With DFT-PBE, we obtain for YScInN3 [P3m1] (on the lattice of YScGaN3) a mean distance to the nearest neighbour of 2.265 Å and a mean distance from the In site to its 6 nearest neighbours of 2.299 Å.
With DFT-PBE, we obtain for CsRbFe4As4 [Cmmm] ((100)-plane biaxial strain: -3.6%, cell clamped out of plane) a mean distance to the nearest neighbour of 2.545 Å, a shortest distance from Cs to its first shell of neighbours of 3.416 Å and a longest distance from Cs to its first shell of neighbours of 3.688 Å.
Calculations on NbMoTiVSi4 [Pmm2] ((010)-plane biaxial strain: +2.4%, cell clamped out of plane) with DFT-PBEsol yield a mean distance to the nearest neighbour of 2.581 Å, a shortest distance from Si to its first shell of neighbours of 2.542 Å and a longest distance from Si to its first shell of neighbours of 3.159 Å.
With DFT-r2SCAN, we obtain for Ti4V3N7 [C2/m] ([100] axis strained by +2%, remaining dimensions unchanged) a mean distance to the nearest neighbour of 2.064 Å, a shortest distance from N to its first shell of neighbours of 2.019 Å and a longest distance from N to its first shell of neighbours of 2.203 Å.
Calculations on a sheet of WMoO6 (-1% biaxial strain in its plane) with DFT-PBE yield a mean distance to the nearest neighbour of 1.805 Å, a height between the outermost atoms of 6.579 Å, a shortest distance from Mo to its first shell of neighbours of 1.676 Å and a longest distance from Mo to its first shell of neighbours of 1.676 Å.
Calculations on MoSSe [P-6m2] (under +1.8% shear between [1-100] and [11-20]) with PBE+D3(BJ) yield a mean distance to the nearest neighbour of 2.458 Å, a shortest distance from Mo to its first shell of neighbours of 2.406 Å and a longest distance from Mo to its first shell of neighbours of 2.521 Å.
With DFT-PBE, we obtain for ε-Ag3Sn [Pmmn] (+1.6% uniaxial strain along [001], other dimensions held) a mean distance to the nearest neighbour of 2.999 Å, a shortest distance from Sn to its first shell of neighbours of 3.017 Å and a longest distance from Sn to its first shell of neighbours of 3.076 Å.
With DFT-PBE, we obtain for Ti2CuAl [P4/mmm] (in the unit cell of Pt2CuAl) a mean distance to the nearest neighbour of 2.671 Å and a mean distance from the Ti site to its 12 nearest neighbours of 2.724 Å.
With DFT-PBE, we obtain for Sr2ScNbO6 [P4/mmm] (in the unit cell of Ca2ScNbO6) a mean distance to the nearest neighbour of 2.127 Å and a mean distance from the Sr site to its 4 nearest neighbours of 2.704 Å.
Calculations on chalcopyrite CuGaS2 [I-42d] ((100)-plane biaxial strain: +2.4%, cell clamped out of plane) with DFT-r2SCAN yield a mean distance to the nearest neighbour of 2.328 Å, a shortest distance from S to its first shell of neighbours of 2.325 Å and a longest distance from S to its first shell of neighbours of 2.338 Å.
With DFT-r2SCAN, we obtain for β-Zn2V2O7 [C2/m] ([100] axis strained by -3.6%, remaining dimensions unchanged) a mean distance to the nearest neighbour of 1.762 Å, a shortest distance from V to its first shell of neighbours of 1.698 Å and a longest distance from V to its first shell of neighbours of 1.756 Å.
Calculations on ordered Si0.5Ge0.5 [P-3m1] ([0001] axis strained by -4.5%, remaining dimensions unchanged) with DFT-PBEsol yield a mean distance to the nearest neighbour of 2.345 Å, a shortest distance from Ge to its first shell of neighbours of 2.360 Å and a longest distance from Ge to its first shell of neighbours of 2.391 Å.
With PBE+D3(BJ), we obtain for BiSbSe2 [P3m1] (on the lattice of BiSbTe2) a mean distance to the nearest neighbour of 2.928 Å and a mean distance from the Se site to its first shell of neighbours of 2.994 Å.
Calculations on Cs2SiCl2F4 [I4/mmm] ((110)-plane biaxial strain: +1%, cell clamped out of plane) with DFT-r2SCAN yield a mean distance to the nearest neighbour of 2.182 Å, a shortest distance from Si to its first shell of neighbours of 1.684 Å and a longest distance from Si to its first shell of neighbours of 1.686 Å.
Calculations on MnS2 [Pnnm] (+4.5% biaxial strain in the (001) plane, other dimensions held) with DFT-PBE yield a mean distance to the nearest neighbour of 2.311 Å, a shortest distance from S to its first shell of neighbours of 2.311 Å and a longest distance from S to its first shell of neighbours of 2.572 Å.
With r2SCAN+D3(BJ), we obtain for H4SnN2F2 [C2/m] (under +2.25% shear between [001] and [010]) a mean distance to the nearest neighbour of 1.310 Å, a shortest distance from Sn to its first shell of neighbours of 2.021 Å and a longest distance from Sn to its first shell of neighbours of 2.152 Å.
With DFT-PBEsol, we obtain for ordered In0.4Al0.6N [R3m] (in the unit cell of Ga2Al3N5) a mean distance to the nearest neighbour of 1.850 Å and a mean distance from the In site to its 4 nearest neighbours of 2.022 Å.
With DFT-r2SCAN, we obtain for KCdF3 [P4/mmm] (in the unit cell of KCoF3) a mean distance to the nearest neighbour of 2.180 Å and a mean distance from the Cd site to its 6 nearest neighbours of 2.017 Å.
Calculations on cubic NaTaO3 ([001] axis strained by +3%, remaining dimensions unchanged) with DFT-PBE yield a mean distance to the nearest neighbour of 2.168 Å, a shortest distance from Na to its first shell of neighbours of 2.816 Å and a longest distance from Na to its first shell of neighbours of 2.859 Å.
With DFT-PBEsol, we obtain for ordered ZnS0.875Te0.125 [P3m1] ([11-20] axis strained by +2.4%, remaining dimensions unchanged) a mean distance to the nearest neighbour of 2.347 Å, a shortest distance from Zn to its first shell of neighbours of 2.304 Å and a longest distance from Zn to its first shell of neighbours of 2.629 Å.
With DFT-r2SCAN, we obtain for La2ScAlO6 [P4/mmm] (on the lattice of La2LuAlO6) a mean distance to the nearest neighbour of 2.121 Å and a mean distance from the Sc site to its 6 nearest neighbours of 2.058 Å.
With DFT-PBE, we obtain for Pb2SnTiO6 [I4/m] (+2% biaxial strain in the (100) plane, other dimensions held) a mean distance to the nearest neighbour of 2.150 Å, a shortest distance from Sn to its first shell of neighbours of 2.107 Å and a longest distance from Sn to its first shell of neighbours of 2.132 Å.
Calculations on LiYCu4 [F-43m] (-2.25% uniaxial strain along [110], other dimensions held) with DFT-PBEsol yield a mean distance to the nearest neighbour of 2.583 Å, a shortest distance from Cu to its first shell of neighbours of 2.412 Å and a longest distance from Cu to its first shell of neighbours of 2.528 Å.
Calculations on Ti3V2C2N3 [R3m] (under +3.6% shear between [0001] and [1-100]) with DFT (LDA) yield a mean distance to the nearest neighbour of 2.030 Å, a shortest distance from N to its first shell of neighbours of 2.021 Å and a longest distance from N to its first shell of neighbours of 2.138 Å.
With DFT-PBE, we obtain for RuAg2 [Fm-3m] (in the unit cell of RuCu2) a mean distance to the nearest neighbour of 2.488 Å and a mean distance from the Ag site to its 4 nearest neighbours of 2.488 Å.
With DFT-PBE, we obtain for Ca2CdSnS4 [P4/mmm] (on the lattice of Ca2CdZnS4) a mean distance to the nearest neighbour of 2.772 Å and a mean distance from the Sn site to its 6 nearest neighbours of 2.773 Å.
Calculations on RbMg2AsSe [I-4m2] ((001)-plane biaxial strain: -1.5%, cell clamped out of plane) with DFT-PBEsol yield a mean distance to the nearest neighbour of 2.650 Å, a shortest distance from Rb to its first shell of neighbours of 3.251 Å and a longest distance from Rb to its first shell of neighbours of 3.251 Å.
With DFT-PBEsol, we obtain for ZrSiO4 [Cmmm] (on the lattice of ZrGeO4) a mean distance to the nearest neighbour of 1.910 Å and a mean distance from the Si site to its 6 nearest neighbours of 1.899 Å.
With DFT-PBEsol, we obtain for AlTiNbO6 [P42nm] ([110] axis strained by +3%, remaining dimensions unchanged) a mean distance to the nearest neighbour of 1.935 Å, a shortest distance from O to its first shell of neighbours of 1.892 Å and a longest distance from O to its first shell of neighbours of 2.047 Å.
Calculations on Ge4N4OS [Cm] ((001)-plane biaxial strain: -3%, cell clamped out of plane) with DFT (LDA) yield a mean distance to the nearest neighbour of 1.828 Å, a shortest distance from N to its first shell of neighbours of 1.809 Å and a longest distance from N to its first shell of neighbours of 1.850 Å.
Calculations on Ge2HfN4 [Cc] ((100)-plane biaxial strain: +1.5%, cell clamped out of plane) with DFT-PBEsol yield a mean distance to the nearest neighbour of 1.869 Å, a shortest distance from N to its first shell of neighbours of 1.797 Å and a longest distance from N to its first shell of neighbours of 2.082 Å.
With DFT-PBEsol, we obtain for BaCaHf2O6 [P4/mmm] (on the lattice of BaSrHf2O6) a mean distance to the nearest neighbour of 2.219 Å and a mean distance from the Ca site to its 12 nearest neighbours of 2.877 Å.